Relaxed structures from a DFT study of interstitial Mg at the perfect basal screw dislocation in AlN (P63mc)

They can include metastable forms and reference structures, such as a clean host or a free molecule. Learned potentials proposed many of the starting structures, and made any amorphous part.

The defect in the dipole's cell (Al288MgN288, charge +1, net moment 1 μB), relaxed in r2SCAN:
577
Lattice="16.2484 -14.9327 1.5532 16.1962 14.9327 -1.5536 0 0 12.4276" pbc="T T T"
N 22.724 7.213 -0.704
Al 10.144 7.741 -0.591
Al 20.931 7.797 -0.509
N 20.936 9.688 -0.474
N 20.937 4.724 -0.392
Al 11.95 5.274 -0.375
N 11.939 7.169 -0.429
N 17.327 7.186 -0.375
Al 15.533 7.771 -0.361
N 15.535 9.665 -0.362
Al 11.948 10.234 -0.448
Al 17.327 10.263 -0.365
N 15.539 4.688 -0.276
Al 17.324 5.293 -0.298
N 17.322 12.158 -0.295
Al 15.531 12.742 -0.268
Al 20.911 2.823 -0.241
N 11.928 2.193 -0.149
N 17.304 2.193 -0.1
Al 15.521 2.791 -0.118
N 15.561 -0.299 0.143
Al 17.345 0.298 0.133
Al 29.088 2.802 0.13
Al 11.955 0.292 0.167
N 3.773 2.206 0.179
N 25.404 2.21 0.236
N 17.343 -2.787 0.318
Al 15.549 -2.196 0.28
N 20.961 -0.306 0.267
N 11.961 -2.787 0.359
Al 20.954 -2.205 0.418
N 10.197 -0.299 0.352
Al 22.716 0.352 0.377
Al 10.173 -2.184 0.496
Al 7.443 2.791 0.519
Al 25.47 5.334 0.536
N 10.164 -5.247 0.599
Al 22.748 -4.723 0.628
N 22.734 -2.829 0.605
N 7.442 4.689 0.588
Al 23.649 7.804 0.824
N 26.4 -5.297 0.94
Al 6.535 -4.655 0.906
N 6.521 -2.758 0.946
Al 23.661 2.893 0.874
N 23.689 4.771 0.862
Al 9.228 5.267 0.962
N 9.217 7.172 0.951
Al 26.437 -2.194 1.052
Al 20.003 5.349 1.137
N 20.015 7.225 1.06
Al 12.844 7.759 1.13
N 12.843 9.654 1.117
Al 20.023 10.267 1.1
N 28.204 -2.804 1.194
Al 4.729 -2.19 1.162
N 26.421 -0.304 1.189
N 9.177 2.194 1.245
N 12.856 4.684 1.204
N 14.639 7.175 1.196
Al 18.22 7.791 1.167
N 18.225 9.68 1.182
Al 14.636 10.252 1.193
Al 6.479 0.329 1.298
N 18.231 4.703 1.26
Al 14.646 5.28 1.265
N 14.63 12.148 1.271
Al 18.224 12.747 1.267
N 4.717 -0.294 1.367
N 31.771 -0.293 1.43
Al 28.189 0.299 1.374
N 19.977 2.206 1.359
Al 12.843 2.79 1.389
Al 18.201 2.806 1.412
Al 1.114 0.304 1.454
N 14.633 2.195 1.459
N 14.667 -12.737 1.645
Al 18.24 -12.135 1.689
N 12.873 -0.297 1.736
N 18.279 -0.299 1.725
Al 14.649 0.296 1.672
N 28.195 2.198 1.656
Al 26.446 2.838 1.745
N 18.256 -10.234 1.835
Al 14.67 -9.647 1.833
N 14.656 -2.787 1.848
Al 20.061 0.327 1.761
Al 4.681 2.809 1.775
N 12.882 -10.235 1.877
Al 20.046 -9.643 1.931
N 14.658 -7.752 1.907
Al 18.245 -7.173 1.934
N 18.25 -5.276 1.934
Al 14.654 -4.682 1.917
Al 12.863 -2.192 1.885
Al 18.236 -2.2 1.858
Al 9.22 0.277 1.9
N 6.435 2.183 1.937
N 20.047 -7.744 2.03
Al 12.866 -7.155 1.966
N 12.864 -5.264 1.988
Al 20.04 -4.708 2.003
N 20.029 -2.804 1.961
Al 23.796 -2.335 2.043
N 26.397 4.726 2.035
N 9.253 -7.71 2.13
N 9.237 -2.758 2.091
N 23.745 -0.397 2.071
Al 6.506 5.271 2.129
Al 23.675 -7.173 2.248
N 23.684 -5.244 2.231
Al 9.25 -4.655 2.17
N 7.457 -5.234 2.433
Al 22.736 5.342 2.429
N 22.726 7.23 2.393
Al 25.512 -4.725 2.484
Al 7.452 -2.18 2.492
N 22.67 2.45 2.471
Al 10.144 7.74 2.522
N 25.516 -2.833 2.563
N 10.16 4.687 2.563
Al 20.929 7.792 2.605
N 20.933 9.685 2.636
N 3.818 -2.772 2.715
N 7.499 -0.285 2.707
Al 25.457 0.311 2.732
Al 20.912 2.973 2.727
N 20.913 4.82 2.699
Al 11.952 5.274 2.73
N 11.938 7.169 2.677
N 17.334 7.184 2.736
Al 15.538 7.769 2.748
N 15.535 9.664 2.745
Al 11.944 10.238 2.664
Al 17.327 10.265 2.745
Al 29.089 -2.196 2.781
Al 10.154 2.797 2.785
N 15.553 4.686 2.834
Al 17.34 5.29 2.815
N 17.321 12.159 2.813
Al 15.528 12.743 2.84
N 29.073 -0.299 2.929
N 2.02 -0.289 2.981
Al 3.803 0.314 2.969
Al 30.862 0.298 3.001
N 11.93 2.193 2.954
N 17.341 2.192 3.01
Al 15.541 2.79 2.993
N 17.341 -12.731 3.219
Al 15.552 -12.142 3.225
N 15.559 -0.3 3.243
Al 17.337 0.295 3.23
Al 11.956 0.292 3.273
N 3.772 2.206 3.285
N 25.572 2.2 3.251
Al 29.055 2.792 3.257
N 15.56 -10.244 3.375
Al 17.35 -9.653 3.396
N 17.346 -2.796 3.419
Al 15.549 -2.199 3.386
N 21.019 -0.345 3.437
N 20.958 -10.222 3.483
Al 11.988 -9.627 3.458
N 17.346 -7.757 3.477
N 11.964 -7.735 3.526
Al 15.551 -7.169 3.465
N 15.553 -5.273 3.473
Al 17.343 -4.694 3.477
N 11.964 -2.785 3.465
Al 20.844 -2.301 3.537
N 10.198 -0.3 3.46
Al 20.961 -7.167 3.596
N 20.976 -5.243 3.587
Al 11.963 -4.674 3.55
Al 10.174 -2.186 3.605
Al 22.85 -0.729 3.622
Al 7.443 2.791 3.623
Al 25.516 5.373 3.647
Al 10.175 -7.123 3.666
N 10.167 -5.237 3.707
N 22.771 -2.673 3.731
Al 23.963 3.017 3.654
N 7.441 4.69 3.692
N 22.755 -7.751 3.775
Al 22.769 -4.677 3.758
N 23.727 4.842 3.939
Al 23.648 7.771 3.941
Al 6.535 -4.662 4.019
N 26.398 -5.297 4.059
N 6.521 -2.763 4.056
Al 9.227 5.267 4.07
N 9.214 7.172 4.06
Al 26.396 -2.2 4.175
N 20.023 7.21 4.189
Al 12.844 7.759 4.236
N 12.843 9.653 4.224
Al 20.026 10.263 4.21
N 28.179 -2.797 4.307
Al 4.73 -2.192 4.27
N 26.359 -0.305 4.321
N 9.177 2.193 4.349
N 12.857 4.683 4.309
Al 20.025 5.327 4.287
N 14.638 7.174 4.301
Al 18.229 7.786 4.279
N 18.229 9.677 4.289
Al 14.636 10.25 4.3
Al 6.478 0.328 4.404
Mg 22.214 1.502 4.368
N 18.255 4.68 4.375
Al 14.647 5.278 4.369
N 14.629 12.145 4.377
Al 18.224 12.745 4.374
N 4.717 -0.295 4.474
N 31.768 -0.294 4.535
Al 28.15 0.289 4.498
N 20.113 2.155 4.489
Al 12.845 2.789 4.492
Al 18.266 2.782 4.525
Al 1.112 0.302 4.56
N 14.634 2.191 4.556
N 14.647 -12.737 4.761
Al 18.238 -12.135 4.797
N 12.873 -0.299 4.842
N 18.22 -0.328 4.82
Al 14.649 0.292 4.777
N 28.142 2.186 4.801
N 18.254 -10.234 4.943
Al 14.661 -9.655 4.944
Al 19.978 0.208 4.915
Al 4.68 2.808 4.881
N 12.868 -10.244 4.992
Al 20.045 -9.643 5.035
N 14.654 -7.758 5.016
Al 18.24 -7.18 5.042
N 18.242 -5.286 5.041
Al 14.653 -4.685 5.027
N 14.657 -2.789 4.955
Al 12.863 -2.193 4.993
Al 18.215 -2.232 4.984
Al 9.22 0.277 5.005
N 6.435 2.183 5.042
Al 26.359 2.786 4.95
N 20.046 -7.742 5.128
Al 12.862 -7.16 5.081
N 12.861 -5.269 5.099
Al 20.033 -4.733 5.138
N 20.014 -2.84 5.098
N 9.273 -7.69 5.238
N 9.236 -2.768 5.2
N 26.373 4.683 5.162
Al 6.506 5.266 5.236
N 23.674 -5.245 5.335
Al 9.248 -4.669 5.284
N 23.664 -0.424 5.294
Al 23.671 -7.175 5.355
N 7.454 -5.256 5.547
Al 23.732 -2.322 5.475
N 22.727 7.162 5.518
Al 25.5 -4.725 5.603
Al 7.453 -2.181 5.598
Al 22.749 5.249 5.569
Al 10.141 7.741 5.634
N 25.499 -2.83 5.702
N 10.162 4.683 5.667
Al 20.942 7.78 5.719
N 20.94 9.675 5.745
N 3.819 -2.775 5.824
N 7.499 -0.286 5.813
N 20.935 4.687 5.833
Al 11.951 5.274 5.835
N 11.937 7.169 5.782
N 17.332 7.177 5.837
Al 11.943 10.23 5.774
Al 29.085 -2.202 5.89
Al 25.416 0.276 5.907
Al 10.155 2.795 5.889
N 15.548 4.683 5.936
Al 17.336 5.281 5.918
Al 15.538 7.766 5.853
N 15.537 9.661 5.851
Al 17.328 10.261 5.852
N 17.322 12.155 5.92
Al 15.53 12.74 5.946
N 29.074 -0.307 6.032
N 2.021 -0.29 6.087
Al 3.804 0.312 6.075
Al 30.86 0.293 6.105
N 11.931 2.191 6.058
N 17.335 2.186 6.101
Al 15.537 2.787 6.087
Al 20.811 2.811 6.165
N 17.337 -12.732 6.325
Al 15.548 -12.145 6.333
N 22.388 1.934 6.273
N 15.548 -0.303 6.353
Al 11.956 0.29 6.379
Al 17.324 0.289 6.355
N 3.772 2.204 6.391
Al 29.053 2.786 6.367
N 15.557 -10.247 6.483
Al 17.348 -9.656 6.505
N 17.335 -2.804 6.54
Al 15.543 -2.201 6.5
N 20.866 -0.419 6.504
N 25.389 2.157 6.512
N 20.955 -10.223 6.588
Al 11.971 -9.653 6.578
N 11.955 -7.754 6.638
N 17.346 -7.761 6.587
Al 15.55 -7.174 6.573
N 15.549 -5.279 6.582
Al 17.339 -4.701 6.592
N 11.961 -2.79 6.572
N 10.197 -0.303 6.565
Al 20.952 -7.189 6.711
N 20.952 -5.29 6.705
Al 11.959 -4.679 6.66
Al 20.911 -2.282 6.676
Al 10.173 -2.188 6.711
Al 7.444 2.787 6.728
Al 10.167 -7.143 6.795
N 10.164 -5.252 6.826
Al 22.638 0.173 6.772
N 7.442 4.685 6.798
Al 25.442 5.265 6.768
N 22.754 -7.76 6.881
Al 22.747 -4.734 6.901
N 22.72 -2.84 6.921
Al 23.642 7.765 7.046
Al 6.537 -4.663 7.125
N 23.657 4.649 7.119
N 26.394 -5.296 7.171
N 6.522 -2.765 7.163
Al 23.643 2.747 7.238
Al 9.23 5.259 7.178
N 9.221 7.157 7.17
Al 26.408 -2.214 7.305
N 20.024 7.19 7.287
Al 12.844 7.757 7.343
N 12.845 9.649 7.332
Al 20.027 10.26 7.315
N 28.188 -2.809 7.42
Al 4.731 -2.193 7.377
N 26.399 -0.331 7.432
N 12.854 4.683 7.415
Al 20.02 5.306 7.39
N 14.638 7.173 7.407
Al 18.229 7.775 7.382
N 18.232 9.669 7.394
Al 14.637 10.247 7.407
Al 6.479 0.327 7.511
N 9.179 2.191 7.454
N 18.228 4.696 7.484
Al 14.644 5.277 7.474
N 14.633 12.142 7.485
Al 18.226 12.743 7.48
N 4.718 -0.296 7.58
N 31.772 -0.296 7.639
Al 28.167 0.282 7.604
Al 12.842 2.789 7.597
Al 1.114 0.3 7.666
N 14.631 2.193 7.661
N 19.897 2.17 7.688
Al 18.163 2.799 7.672
N 14.645 -12.741 7.868
Al 18.238 -12.139 7.903
N 12.869 -0.301 7.95
N 18.21 -0.322 7.939
Al 14.645 0.293 7.888
N 28.143 2.183 7.905
N 18.252 -10.24 8.05
Al 19.983 0.281 7.989
Al 4.682 2.803 7.988
N 12.867 -10.251 8.104
Al 14.658 -9.657 8.052
Al 20.043 -9.652 8.145
N 14.652 -7.761 8.125
Al 14.65 -4.688 8.135
N 14.651 -2.792 8.065
Al 12.86 -2.195 8.101
Al 18.229 -2.217 8.092
Al 9.22 0.276 8.11
N 6.437 2.181 8.149
Al 26.367 2.789 8.06
N 20.042 -7.758 8.244
Al 12.86 -7.167 8.186
Al 18.243 -7.18 8.152
N 12.86 -5.275 8.205
N 18.243 -5.286 8.152
N 20.015 -2.828 8.222
N 9.239 -7.763 8.349
Al 20.035 -4.717 8.251
N 9.235 -2.768 8.308
N 23.705 -0.356 8.324
N 26.372 4.679 8.278
Al 6.505 5.255 8.344
Al 9.245 -4.666 8.391
Al 23.676 -7.198 8.471
N 23.683 -5.298 8.456
Al 23.679 -2.238 8.483
N 22.729 7.167 8.624
N 7.453 -5.264 8.65
Al 25.48 -4.712 8.709
Al 7.452 -2.18 8.705
Al 22.729 5.263 8.693
Al 10.141 7.745 8.738
N 25.465 -2.814 8.806
N 10.162 4.677 8.775
Al 20.938 7.775 8.821
N 20.939 9.671 8.849
N 3.82 -2.778 8.93
N 7.5 -0.287 8.92
N 20.931 4.692 8.931
Al 11.949 5.274 8.942
N 11.937 7.169 8.89
N 17.329 7.184 8.946
Al 11.941 10.232 8.878
Al 29.092 -2.204 8.997
Al 25.441 0.269 8.993
N 22.642 2.148 9.021
Al 10.155 2.792 8.997
N 15.537 4.688 9.046
Al 17.325 5.292 9.03
Al 15.535 7.768 8.96
N 15.538 9.661 8.958
Al 17.33 10.258 8.957
N 17.326 12.152 9.025
N 29.089 -0.308 9.138
Al 20.899 2.785 9.138
Al 15.536 12.739 9.051
N 2.023 -0.292 9.193
Al 3.805 0.312 9.182
Al 30.87 0.294 9.21
N 11.931 2.191 9.166
N 17.28 2.189 9.239
Al 15.508 2.792 9.21
N 17.339 -12.735 9.432
Al 15.551 -12.145 9.437
N 15.542 -0.304 9.465
Al 11.957 0.29 9.487
Al 17.319 0.293 9.461
N 3.774 2.203 9.499
Al 29.062 2.792 9.466
N 15.56 -10.247 9.589
Al 17.349 -9.655 9.611
N 17.334 -2.796 9.648
Al 15.544 -2.2 9.606
N 20.936 -0.324 9.58
N 25.406 2.181 9.602
N 20.956 -10.232 9.696
Al 11.963 -9.649 9.681
N 11.95 -7.753 9.743
N 17.346 -7.76 9.696
Al 15.551 -7.171 9.679
N 15.551 -5.276 9.688
Al 17.341 -4.691 9.697
N 11.958 -2.793 9.679
N 10.197 -0.301 9.672
Al 22.697 0.337 9.724
Al 20.957 -7.188 9.816
N 20.962 -5.29 9.81
Al 11.955 -4.684 9.764
Al 10.172 -2.185 9.817
Al 20.944 -2.22 9.758
Al 7.445 2.787 9.839
Al 10.155 -7.161 9.888
N 10.16 -5.264 9.924
N 7.442 4.684 9.909
Al 25.453 5.291 9.876
N 22.751 -7.779 9.993
Al 22.756 -4.71 9.984
N 22.733 -2.812 9.987
Al 23.646 7.782 10.148
Al 6.535 -4.663 10.228
N 23.671 4.704 10.238
N 26.394 -5.29 10.273
N 6.521 -2.765 10.268
Al 23.678 2.81 10.34
Al 9.231 5.257 10.283
N 9.221 7.155 10.273
Al 26.401 -2.21 10.395
N 20.022 7.191 10.39
Al 12.844 7.758 10.449
N 12.848 9.65 10.435
Al 20.025 10.266 10.419
N 28.186 -2.807 10.524
Al 4.73 -2.192 10.482
N 26.417 -0.322 10.525
N 12.85 4.684 10.524
Al 20.019 5.298 10.479
N 14.637 7.176 10.515
Al 18.228 7.779 10.489
N 18.231 9.672 10.502
Al 14.639 10.249 10.511
Al 6.479 0.329 10.619
N 9.18 2.192 10.564
N 18.229 4.697 10.588
Al 14.639 5.281 10.584
N 14.64 12.144 10.588
Al 18.225 12.746 10.587
N 4.718 -0.295 10.688
N 31.779 -0.296 10.745
Al 28.182 0.286 10.704
N 19.971 2.19 10.724
Al 12.833 2.79 10.71
Al 18.2 2.797 10.75
Al 1.119 0.302 10.772
N 14.615 2.192 10.78
N 14.651 -12.739 10.972
Al 18.241 -12.138 11.008
N 18.244 -0.305 11.038
Al 14.644 0.293 10.998
N 28.157 2.189 11.004
N 12.868 -0.301 11.059
Al 20.022 0.306 11.074
Al 4.682 2.808 11.096
Al 26.389 2.811 11.138
N 12.871 -10.245 11.205
N 18.255 -10.24 11.155
Al 14.662 -9.652 11.156
Al 20.044 -9.651 11.25
N 14.652 -7.756 11.23
Al 14.651 -4.684 11.239
N 14.651 -2.789 11.172
Al 12.859 -2.195 11.207
Al 18.242 -2.203 11.186
Al 9.22 0.277 11.218
N 20.043 -7.758 11.348
Al 12.859 -7.161 11.288
Al 18.248 -7.172 11.256
N 12.861 -5.27 11.31
N 18.251 -5.275 11.256
Al 20.044 -4.695 11.338
N 20.035 -2.795 11.308
N 6.436 2.182 11.258
N 9.236 -2.765 11.412
N 23.72 -0.313 11.392
N 26.389 4.699 11.377
N 9.244 -7.744 11.457
N 23.687 -5.298 11.547
Al 9.247 -4.663 11.491
Al 23.678 -2.202 11.519
Al 6.507 5.265 11.452
Al 23.678 -7.198 11.567
N 7.455 -5.251 11.753
Al 25.479 -4.704 11.808
Al 7.453 -2.179 11.811
Al 22.729 5.325 11.78
N 25.46 -2.799 11.912
N 10.161 4.682 11.886
N 3.819 -2.774 12.035
N 7.501 -0.286 12.026
N 22.65 2.165 11.978
Al 29.102 -2.2 12.095
Al 25.456 0.284 12.066
Al 10.153 2.795 12.109
N 29.098 -0.305 12.24
N 2.021 -0.289 12.302
Al 3.804 0.314 12.29
Al 30.878 0.297 12.314
N 17.345 -12.733 12.537
Al 15.561 -12.14 12.538
N 15.564 -10.243 12.692
Al 17.353 -9.651 12.715
N 20.958 -10.224 12.805
Al 11.976 -9.636 12.782
N 17.349 -7.755 12.799
N 11.956 -7.741 12.848
Al 15.554 -7.166 12.783
N 15.555 -5.271 12.793
Al 17.345 -4.686 12.798
Al 20.954 -7.185 12.915
N 20.957 -5.287 12.905
Al 11.959 -4.677 12.869
Al 10.164 -7.139 12.989
N 22.755 -7.761 13.101
